DFT results

According to r²SCAN on HSE06 geometries, Mg on Al's site next to interstitial H in alpha-Al2O3 (R-3c) (charge -1, spin 1/2, about C3 symmetry, nucleus: O with 4 Al at 1.88 to 1.99 Å and 1 H at 2.03 Å, 2.03 Å from the atom with the most spin, mean of 3 alike) (remark: this charge is never the stable one; in a test radical the isotropic part was over 25% off the all-electron value) has a ¹⁷O hyperfine coupling (A_xx + A_yy + A_zz)/3 of -43.3 MHz and an A_dip(¹⁷O) (A∥ = A_iso + 2A_dip) of -10.3 MHz.

According to HSE, Mg_{Ga} in monoclinic Ga2O3 (charge 0, spin 1/2, on the Ga site with 6 O at a mean 2.00 Å, about C1 symmetry, nucleus: O with 3 Ga at 1.85 to 1.93 Å, 2.78 Å from the atom with the most spin) has a ¹⁷O hyperfine coupling (A_xx + A_yy + A_zz)/3 of -4.14 MHz, an A_dip(¹⁷O) (A∥ = A_iso + 2A_dip) of -5.23 MHz, a ¹⁷O nuclear quadrupole coupling e²Qq/h of 6.66 MHz, an EFG asymmetry (V_xx − V_yy)/V_zz of 0.13, an atomic spin population (Voronoi partitioning) of 0.027 electrons and a N_s↑ − N_s↓ in the atom's PAW sphere of 0.001 electrons.

According to HSE, the Ga_{Zn}–Zn_{Ga} pair in monoclinic InGaZnO4 (P2/m) (Ga and Zn ordered in rows, charge +1, spin 1/2, about C1 symmetry, nucleus: O with 1 Zn at 1.97 Å and 3 In at 2.17 to 2.19 Å, 2.92 Å from the atom with the most spin) has a ¹⁷O hyperfine coupling (A_xx + A_yy + A_zz)/3 of -3.74 MHz, an A_dip(¹⁷O) (A∥ = A_iso + 2A_dip) of -5.68 MHz, a ¹⁷O nuclear quadrupole coupling e²Qq/h of -0.76 MHz, an EFG asymmetry (V_xx − V_yy)/V_zz of 0.62, an atomic spin population (Voronoi partitioning) of 0.030 electrons and a N_s↑ − N_s↓ in the atom's PAW sphere of 0.001 electrons.

At the HSE level, Sn_{Si} in α-quartz SiO2 (P3221) (charge -1, spin 1/2, about C1 symmetry, nucleus: O with 1 Si at 1.59 Å and 1 Sn at 2.07 Å, 2.07 Å from the atom with the most spin) (remark: a lower, rearranged state exists) shows a ¹⁷O hyperfine coupling (A_xx + A_yy + A_zz)/3 of -117 MHz, an A_dip(¹⁷O) (A∥ = A_iso + 2A_dip) of -31.4 MHz, a ¹⁷O nuclear quadrupole coupling e²Qq/h of 3.70 MHz, an EFG asymmetry (V_xx − V_yy)/V_zz of 0.74, an atomic spin population (Voronoi partitioning) of 0.189 electrons and a N_s↑ − N_s↓ in the atom's PAW sphere of 0.014 electrons.